reaction SbO(OH)(g) + e⁻ → Sb(OH)⁺(g) + O(g) + 2e⁻ | CCSD(T)//ωB97X-D3(BJ) (remark: not checked against measurements) | thermochemical threshold at 0 K 12.84 eV
the gas-phase dissociative ionization e⁻ + Ru(Me-amd) → Ru + Me-amd⁺ (rearranged) + 2 e⁻, Me-amd: N,N'-dimethylacetamidinato | ωB97M-V//ωB97X-D3(BJ) (remark: not checked against measurements; a ground state's spin is unsure; an atom's spin-orbit lowering may be too small) | thermochemical threshold at 0 K 11.15 eV